Simulation summary

At the r2SCAN level, an O atom (neighbours In at 2.14 Å (which has 5 O), In at 2.20 Å (5 O), In at 2.25 Å (4 O), In at 2.40 Å (6 O); 2.35 Å from the defect) at an O vacancy holding one H (charge -1; as H on metal; the missing O was bonded to 2 In and 1 Ga; nearest metals Ga at 1.5 Å, In at 2.0 Å, In at 2.6 Å, In at 3.2 Å and Ga at 3.2 Å) in amorphous In-Ga oxide (In:Ga = 2:1) (remark: such values missed their lab check; a learned potential made the glass; it may ionize in a larger cell; metals trap two of the electrons, and in HSE06 such forms are almost never as stable as charge +1) shows a ¹⁷O quadrupolar coupling constant C_Q of -2.40 MHz and a η (EFG) of 0.81. According to DD-PBE0, F on O's site in amorphous Ga-Zn oxide (Ga:Zn = 1:5) (remark: a learned potential made the glass; not checked against measurements; a lower hop is often missed; one hop doesn't show how mobile it is) has a σ(Em,min) over sites, F single hop, q = +1 of 0.42 eV. At the optB88-vdW//rev-vdW-DF2 level, the elementary step MoO₂F₂* → MoO₂F* + F* on CO-covered Mo(110) with 10.7 preadsorbed CO per nm² (1.12 nm² surface supercell) (remark: the same calculation in rev-vdW-DF2 missed its lab check on clean surfaces' barriers; the barrier may be too high, as the path starts above the reactants' lowest state; the layer rearranges into a higher form than its reference, and a lower one may exist; any barrier to entering the layer is left out) shows an ETS relative to the gas-phase reactant of -0.86 eV. At the ωB97M-V//ωB97X-D3(BJ) level, the oxidative addition reaction PtCl₂(CO)₂ + PH₃ → PtH(PH₂)Cl₂(CO)₂ in the gas phase (remark: this method missed its lab check on transition metals' reaction enthalpies) shows a ΔHr(T = 298 K) of 66.7 kJ/mol, a reaction Gibbs energy ΔrG at 100 °C and 1 bar of 118.0 kJ/mol, a reaction Gibbs energy ΔrG at 200 °C and 1 bar of 132.2 kJ/mol, a reaction Gibbs energy ΔrG at 300 °C and 1 bar of 146.3 kJ/mol and a reaction Gibbs energy ΔrG at 400 °C and 1 bar of 160.3 kJ/mol. At the PBEsol level, the band of the C-C stretch of CH2 bonded to C and N (2 modes per cell) at the reacting site after the step O-H* + SiMe3(NC4H8) → O-SiMe2(NC4H8)* + CH4 on alpha-cristobalite SiO₂ (101) surface carrying 4.9 × 10¹⁴ single silanols/cm² (1.6 nm² supercell) (remark: the product may have lower forms) shows a mean bond distance of the stretching bonds of 1.532 angstrom. According to scalar-relativistic Hartree-Fock, an isolated pair of neutral Lu atoms (lowest electronic state found, spin-unrestricted) (remark: unlike r2SCAN's) has a difference between the numbers of majority- and minority-spin electrons at 0.9 Å of 2, a difference between the numbers of majority- and minority-spin electrons at 1.2 Å of 4, a difference between the numbers of majority- and minority-spin electrons at 2 Å of 4, a difference between the numbers of majority- and minority-spin electrons at 2.2 Å of 4 and a difference between the numbers of majority- and minority-spin electrons at 2.4 Å of 2. According to r2SCAN+rVV10, a C atom (bonded to 3 H and C) of intact adsorbed Pt(MeCp)Me3 on clean Co(0001) surface (at a coverage of 1.19/nm²) (remark: at best metastable, as a reacted form is lower) has a min. C-H bond distance of 1.09 angstrom, a largest bond length d(C–H) of 1.10 angstrom, an internuclear distance of the carbon-carbon bond of 1.49 angstrom and a height z (z = 0 at the top heavy atom of the adsorbate-free surface) of 3.4 angstrom. According to r2SCAN, an O atom (bonded to 2 In and 1 Zn; to 3 In and 1 Zn without the defect; 3.10 Å from the defect) at an O vacancy with one H 2.0 Å away (charge -1; as H on metal; the missing O was bonded to 1 In, 1 Ga and 1 Zn; the metals nearest to the vacant site are Zn at 1.6 Å, Ga at 1.7 Å, In at 2.3 Å, Zn at 3.4 Å and In at 3.4 Å) in amorphous mixed oxide of indium, gallium and zinc in the atomic proportions 5:1:6 (remark: such values missed their lab check; a learned potential made the glass; it may ionize in a larger cell; metals trap two of the electrons, and in HSE06 such forms are almost never as stable as charge +1) has a ¹⁷O quadrupolar coupling constant C_Q of 4.06 MHz and a η (EFG) of 0.27. According to harmonic transition-state theory on RPBE//rev-vdW-DF2, SiH₃N(CH₃)₂(ads) → SiH₂N(CH₃)₂(ads) + H(ads) on TiSi₂(111) (C54 phase, Si termination, Cl precoverage 10.3 nm⁻²) (1.36 nm² surface supercell) (remark: the layer has a lower arrangement that the search missed; the surface itself rearranges; counts from the reactant's rearranged layer; the top may be too high, as its layer is in a higher form than the reactant's; may include a further rebuilding of the surface; may be too fast, as any rise to the separated fragments isn't counted) has a log10 of the reactive uptake coefficient at 300 °C, excluding site blocking by the layer of -28.2. At the rev-vdW-DF2 level, the reaction Ir(MeCp)(chd)* → Ir(chd)* + (MeCp)* on Ir(111) precovered with 5.6 CO per nm² (1.61 nm² cell, chd: 1,3-cyclohexadiene) (remark: this method puts whole depositions too far uphill; includes a transfer of charge that depends on the cell, and is probably overstated) shows a ΔE of reaction with adsorbates at infinite separation of -2.68 eV. At the r2SCAN level, an extra Co atom in amorphous Al3O3N (charge +1, Fermi level at mid-gap, mean over cells' lowest sites) (remark: not checked against measurements; a learned potential made the glass) shows a solution energy referenced to bulk Co of 1.63 eV and a solution energy relative to a free Co atom of -3.00 eV. According to transition-state theory with Eckart tunneling on PW6B95-D3(BJ)//ωB97X-D3(BJ), the gas-phase protolysis NbCl5 + HBr → NbBrCl4 + HCl (remark: the same calculation in ωB97M-V missed its lab check on rates) has a log10 k at 100 °C (high-pressure limit, k in cm³ molecule⁻¹ s⁻¹) of -15.9, a log10 k at 200 °C (high-pressure limit, k in cm³ molecule⁻¹ s⁻¹) of -15.3, a log10 k at 300 °C (high-pressure limit, k in cm³ molecule⁻¹ s⁻¹) of -14.8 and a log10 k at 400 °C (high-pressure limit, k in cm³ molecule⁻¹ s⁻¹) of -14.5. At the r2SCAN+rVV10 level, the reaction Sn-O + H2O → Sn-OH + H-O of one molecule with one Sn-O bond in ZnSnO₃ (amorphous) (at one 2.13 Å bond picked as typical, with the attacked Sn bonded to 6 O, and the leaving O to 1 Zn and 2 Sn at angles of 102° and 134° to the bond, before the molecule comes) (remark: a learned potential made the glass) shows a Bader effective charge of the Sn being attacked of 2.53 e and a QTAIM charge of the leaving O atom of -1.28 e. According to r2SCAN, silicon segregated at the Cu(111)∥Ti(0001) coincidence interface (energetically most stable site, one solute per 0.66 nm², matched 4:3 in surface cells, 30° rotated, Ti at -0.6% and -0.6% strain) (remark: an idealized interface, with no sites tried inside the Ti) has a minimum Si-Cu distance from the solute of 2.38 angstrom, a minimum Si-Ti distance from the solute of 2.75 angstrom and a volume of the Voronoi polyhedron around the Si solute of 12.0 Å^3. According to r2SCAN, migration of the S_O–v_O pair in polar orthorhombic hafnium oxide (space group No. 29) (path: the lowest for long-range travel along one line, charge 0) (remark: a rival form or path lies close; not checked against measurements) has a slope of migration energy vs. tensile biaxial strain in the (001) plane of -100 meV/% and a strain sensitivity of the diffusion (migration) barrier, ∂Em/∂ε, uniaxial stress along [100], tension positive of -7 meV/%. At the RPBE//rev-vdW-DF2 level, a layer of adsorbed Al(CH₃) on aluminum-terminated Ni₂Al₃ (10-11) (1.21 nm² surface supercell) (remark: not checked against measurements) shows a ΔEf per adsorbate at 10.8 nm^-2 vs. Al(s), CH₄(g), H₂(g), mean of 1.00 eV. At the RPBE//rev-vdW-DF2 level, the reaction Cu(Cp)* + H* → Cu* + CpH* on Al/Cu-terminated η2-CuAl(001) (axes b < c < a) (remark: this method puts whole depositions too far uphill) shows a ΔE of reaction with adsorbates at infinite separation of 0.08 eV. According to harmonic transition-state theory on rev-vdW-DF2, HCOOH* → HCO* + OH* on the Ru(10-15) surface with 1.8 (Cp) nm⁻² preadsorbed (1.69 nm² surface supercell) (remark: this method missed its lab check on clean surfaces' barriers; any barrier to entering the layer is left out) has a log10 of the reactive uptake coefficient at 300 °C, excluding site blocking by the layer of 0.0. According to ωB97M-V//ωB97X-D3(BJ), the gas-phase ligand exchange between Ir(hfac)(CO)₂ and AlCl₃ yielding IrCl(CO)₂ and Al(hfac)Cl₂ (hfac: hexafluoroacetylacetonate) (remark: not checked against measurements) has a ΔHr(T = 298 K) of -18.1 kJ/mol, a reaction Gibbs energy ΔrG at 100 °C and 1 bar of -25.4 kJ/mol, a reaction Gibbs energy ΔrG at 200 °C and 1 bar of -27.0 kJ/mol, a reaction Gibbs energy ΔrG at 300 °C and 1 bar of -28.6 kJ/mol and a reaction Gibbs energy ΔrG at 400 °C and 1 bar of -30.1 kJ/mol. At the HSE06 level, an O vacancy near the interface of HfO2 on Ge(001) (1.2 Å into the amorphous HfO2 from interface 1, the upper (001) face of Ge against HfO2, at a site bonded to 1 Ge + 1 Hf, Fermi level at the VBM of Ge, against O2 molecules) (remark: one site in one model; not converged with the cell's size; not checked against measurements) shows a formation energy of the defect with charge q = +1 of 2.40 eV. At the r2SCAN level, a Ga atom (bonded to 4 O and 1 H; to 4 O without the defect; 2.01 Å from the defect) at an O vacancy holding one H (charge -1; as H on metal; the missing O was bonded to 3 Ga; nearest metals Ga at 1.5 Å, Ga at 1.7 Å, Ga at 2.0 Å, Ga at 3.1 Å and Ga at 3.3 Å) in a-Ga₂O₃ (remark: such values missed their lab check; a learned potential made the glass; metals trap two of the electrons) shows a C_Q(⁷¹Ga) of 26.5 MHz and a η (EFG) of 0.57. At the r2SCAN+rVV10//rev-vdW-DF2 level, the CH₂CNHCH/Ni(111) adsorption system (remark: the same calculation in rev-vdW-DF2 missed its lab check) shows a formation energy relative to CH₄(g), NH₃(g) and H₂(g) of 4.05 eV. According to r2SCAN on HSE06 geometries, a Si_Ga-Hᵢ pair in cubic gallium phosphide (charge +1, spin 1/2, about C3v symmetry, nucleus: Ga with 4 P at 2.35 to 2.36 Å, 5.68 Å from the atom with the most spin, mean of 3 alike) (remark: this charge is never the stable one; the isotropic part lacks core polarization; in a test radical the isotropic part was over 25% off the all-electron value) has an A_iso(⁶⁹Ga) of 33.0 MHz and a ⁶⁹Ga anisotropic hyperfine parameter b (A∥ = a + 2b) of 2.39 MHz. According to RPBE//r2SCAN+rVV10, the reaction Ti(NMe2)4 → Ti(NMe2)3* + NMe2* (dissociative adsorption) on bare InAs(110) (1.57 nm² cell) (remark: not checked against measurements) has an energy of adsorption before reaction, with negative values for bound states of 0.60 eV and a ΔE_rxn from the separated reactants to the product of 1.12 eV. At the r2SCAN level, a C_N-v_B pair in boron nitride (space group No. 216) (C3v-symmetric defect, net charge -2) shows a mean separation of the defect's carbon atom from 3 neighbouring boron atoms of 1.551 angstrom and a total spin magnetic moment of 0 μ_B. According to one-shot HSE06 on r2SCAN+rVV10 orbitals and geometries, a freestanding (001)-oriented antipolar Pbca ZrO₂ thin film with a thickness of 6 cation layers (Miller indices referred to a 10.1 × 5.3 × 5.1 Å cell, under -3% biaxial strain, clean surfaces) (remark: not checked against measurements; it may have no barrier to the lower form; only metastable) has a surface energy (mean of both faces, relative to the equally strained crystal) of 1.67 J/m^2 and an energy relative to the unstrained bulk monoclinic (P21/c) phase of 573.5 meV per cation. At the binary-encounter-Bethe (BEB) theory on G0W0 levels//ωB97X-D3(BJ) level, gaseous 1,3,5-C6H3F3 (name: 1,3,5-trifluorobenzene) (remark: not checked against measurements) shows an electron kinetic energy at the ionisation cross-section peak (E_peak) of 92 eV. At the RPBE//rev-vdW-DF2 level, the reaction AlH3(N(CH3)3)* → AlH2(N(CH3)3)* + H* on Al/Ni-terminated NiAl(110) precovered with 0.6 iPr-amd per nm² (1.64 nm² cell, iPr-amd: N,N'-diisopropylacetamidinate) (remark: the clean surface's cell may differ in width) shows a TS energy shift, covered minus clean surface, gas-referenced of 0.09 eV. At the transition-state theory with Eckart tunneling on r2SCAN-D4//ωB97X-D3(BJ) level, gas-phase abstraction from GeCl₄ by GeH₃ to form GeCl₃ and GeH₃Cl shows a log10 k at 100 °C (high-pressure limit, k in cm³ molecule⁻¹ s⁻¹) of -13.7, a log10 k at 200 °C (high-pressure limit, k in cm³ molecule⁻¹ s⁻¹) of -13.5, a log10 k at 300 °C (high-pressure limit, k in cm³ molecule⁻¹ s⁻¹) of -13.3 and a log10 k at 400 °C (high-pressure limit, k in cm³ molecule⁻¹ s⁻¹) of -13.1. According to LAK on r2SCAN geometries, an O atom (bonded to 2 In and 1 Ga; 2.87 Å from the defect) at an O vacancy with one H 4.3 Å away (charge -1; as H on metal; the missing O was bonded to 1 In and 2 Ga; the metals nearest to the vacant site are Ga at 1.6 Å, Ga at 1.7 Å, In at 1.8 Å, Ga at 2.7 Å and Ga at 4.2 Å) in amorphous indium gallium oxide with an atomic In:Ga ratio of 1:1 (remark: such values missed their lab check; a learned potential made the glass; metals trap two of the electrons, and in HSE06 such forms are almost never as stable as charge +1) has a ¹⁷O quadrupolar coupling constant C_Q of 4.04 MHz. According to rev-vdW-DF2, SiHCl3 adsorbed on Si-terminated NiSi2(111) precovered with 5.2 CH2CHCH2 per nm² (1.15 nm² cell) (remark: the surface itself rearranges; the layer has a lower arrangement that the search missed; the search may have missed a lower arrangement of the layer) has a net atoms-in-molecules (AIM) charge of the adsorbate of -0.01 e, an adsorption-induced work function change of -0.11 eV and a harmonic ν_max of the adsorbate of 2230 1/cm. According to r2SCAN+rVV10, the reaction Si-Si + HBr → Si-Br + H-Si of one molecule with one Si-Si bond in hydrogenated amorphous silicon, with 10% H (modelled as H12Si108) (at one 2.29 Å bond picked as typical, with the attacked Si bonded to 1 H and 3 Si, and the leaving Si to 4 Si at angles of 103°, 113° and 123° to the bond) (remark: this method missed its lab check on reaction energies; a learned potential made the glass; other bonds change too; some cells of the glass have a lower form; the attacked bond doesn't fully break) has a reaction Gibbs energy at 25 °C and 1 bar partial pressure of each gas of 1.31 eV, a reaction Gibbs energy at 400 °C and 1 bar partial pressure of each gas of 1.88 eV and a reaction Gibbs energy at 900 °C and 1 bar partial pressure of each gas of 2.60 eV.